r2SCAN+rVV10 predicts that C14H14B2N2O12Pt in P-1, No. 2 has an average partial charge on nitrogen by Bader partitioning of -1.38 e, an average partial charge on hydrogen by Bader partitioning of 0.34 e, an average partial charge on platinum by Bader partitioning of 0.94 e, an average partial charge on boron by Bader partitioning of 2.32 e, an average partial charge on carbon by Bader partitioning of 0.55 e and an average partial charge on oxygen by Bader partitioning of -1.27 e.
r²SCAN predicts that Ge5Si11 in P1 has an average partial charge on germanium by Bader partitioning of -0.26 e and an average partial charge on silicon by Bader partitioning of 0.12 e.
r²SCAN gives YZn3Ga2 in C2/m, No. 12 an average partial charge on yttrium by Bader partitioning of 1.64 e, an average partial charge on zinc by Bader partitioning of -0.11 e and an average partial charge on gallium by Bader partitioning of -0.65 e.
r2SCAN+rVV10 gives C2H12N2O7P2 in P-1, No. 2 an average partial charge on carbon by Bader partitioning of 0.30 e, an average partial charge on hydrogen by Bader partitioning of 0.40 e, an average partial charge on phosphorus by Bader partitioning of 3.86 e, an average partial charge on oxygen by Bader partitioning of -1.54 e and an average partial charge on nitrogen by Bader partitioning of -1.17 e.
r²SCAN predicts that BaPtIn in C2/m has an average partial charge on barium by Bader partitioning of 1.26 e, an average partial charge on platinum by Bader partitioning of -1.18 e and an average partial charge on indium by Bader partitioning of -0.07 e.
r²SCAN gives YBi2RuO8 in Cmmm, No. 65 an average partial charge on yttrium by Bader partitioning of 2.29 e, an average partial charge on bismuth by Bader partitioning of 2.30 e, an average partial charge on ruthenium by Bader partitioning of 2.12 e and an average partial charge on oxygen by Bader partitioning of -1.12 e.
r2SCAN+rVV10 predicts that Cs2CeSm2S6 in C2/m has an average partial charge on cesium by Bader partitioning of 0.82 e, an average partial charge on cerium by Bader partitioning of 1.98 e, an average partial charge on samarium by Bader partitioning of 1.95 e and an average partial charge on sulfur by Bader partitioning of -1.25 e.
r²SCAN gives AgAlSnS4 in Imma, No. 74 an average partial charge on silver by Bader partitioning of 0.45 e, an average partial charge on aluminum by Bader partitioning of 2.35 e, an average partial charge on tin by Bader partitioning of 1.70 e and an average partial charge on sulfur by Bader partitioning of -1.12 e.
r²SCAN predicts that Pd5Al in Pnma, No. 62 has an average partial charge on palladium by Bader partitioning of -0.40 e and an average partial charge on aluminum by Bader partitioning of 2.00 e.
r²SCAN gives Sc6RhO12 in R-3, No. 148 an average partial charge on scandium by Bader partitioning of 2.11 e, an average partial charge on rhodium by Bader partitioning of 2.04 e and an average partial charge on oxygen by Bader partitioning of -1.23 e.
r²SCAN gives Zr3Fe5P4 in Pm, No. 6 an average partial charge on zirconium by Bader partitioning of 1.56 e, an average partial charge on iron by Bader partitioning of 0.17 e and an average partial charge on phosphorus by Bader partitioning of -1.38 e.
r²SCAN predicts that LaMg4In15 in P4/mmm, No. 123 has an average partial charge on lanthanum by Bader partitioning of 1.23 e, an average partial charge on magnesium by Bader partitioning of 1.45 e and an average partial charge on indium by Bader partitioning of -0.47 e.
r2SCAN+rVV10 gives Cs2KInBi2 in Ibam an average partial charge on cesium by Bader partitioning of 0.69 e, an average partial charge on potassium by Bader partitioning of 0.71 e, an average partial charge on indium by Bader partitioning of 0.29 e and an average partial charge on bismuth by Bader partitioning of -1.18 e.
r2SCAN+U+rVV10 predicts that BaMnCl4 in I4_1/amd, No. 141 has an average partial charge on barium by Bader partitioning of 1.64 e, an average partial charge on manganese by Bader partitioning of 1.42 e and an average partial charge on chlorine by Bader partitioning of -0.76 e.
r²SCAN predicts that Mg4In7Al in P-3m1, No. 164 has an average partial charge on magnesium by Bader partitioning of 1.40 e, an average partial charge on indium by Bader partitioning of -0.86 e and an average partial charge on aluminum by Bader partitioning of 0.42 e.
r²SCAN gives BaLuF5 in C2/c, No. 15 an average partial charge on barium by Bader partitioning of 1.74 e, an average partial charge on lutetium by Bader partitioning of 2.37 e and an average partial charge on fluorine by Bader partitioning of -0.82 e.
r²SCAN predicts that Zr7O8N4 in P1, No. 1 has an average partial charge on zirconium by Bader partitioning of 2.56 e, an average partial charge on oxygen by Bader partitioning of -1.38 e and an average partial charge on nitrogen by Bader partitioning of -1.72 e.
r2SCAN+rVV10 predicts that RbLuCuSe3 in Cmcm, No. 63 has an average partial charge on rubidium by Bader partitioning of 0.81 e, an average partial charge on lutetium by Bader partitioning of 1.88 e, an average partial charge on copper by Bader partitioning of 0.40 e and an average partial charge on selenium by Bader partitioning of -1.03 e.
r²SCAN predicts that Hf3Rh2CuZn3 in P-62m, No. 189 has an average partial charge on hafnium by Bader partitioning of 1.63 e, an average partial charge on rhodium by Bader partitioning of -1.72 e, an average partial charge on copper by Bader partitioning of -0.72 e and an average partial charge on zinc by Bader partitioning of -0.24 e.
r2SCAN+rVV10 gives Hg2TeI in Ima2, No. 46 an average partial charge on mercury by Bader partitioning of 0.18 e, an average partial charge on tellurium by Bader partitioning of 0.12 e and an average partial charge on iodine by Bader partitioning of -0.48 e.
r2SCAN+rVV10 gives LaAs2 in P21/c an average partial charge on lanthanum by Bader partitioning of 1.62 e and an average partial charge on arsenic by Bader partitioning of -0.81 e.
r²SCAN gives SrAg3Ga9 in C2/m an average partial charge on strontium by Bader partitioning of 1.36 e, an average partial charge on silver by Bader partitioning of -0.34 e and an average partial charge on gallium by Bader partitioning of -0.04 e.
r²SCAN gives BaCuF5 in Imma, No. 74 an average partial charge on barium by Bader partitioning of 1.77 e, an average partial charge on copper by Bader partitioning of 1.77 e and an average partial charge on fluorine by Bader partitioning of -0.71 e.
r²SCAN gives RbLuP2O7 in P2_1/c, No. 14 an average partial charge on rubidium by Bader partitioning of 0.91 e, an average partial charge on lutetium by Bader partitioning of 2.33 e, an average partial charge on phosphorus by Bader partitioning of 3.88 e and an average partial charge on oxygen by Bader partitioning of -1.57 e.